DFT results

Formula, Space group, System, Functional, Average nearest-neighbour interatomic distance [Å], Film thickness t from the outermost nuclear positions [Å], Closest atom–atom distance [Å]
Hf5Ru4Co, P4/mmm, "(110) surface plane, 6.8 Å thick layer", r2SCAN, 2.709, 4.566, 2.553
Ho2SbO2, I4/mmm, "(101) surface, 3.6 Å film", PBEsol, 2.322, 2.063, 2.120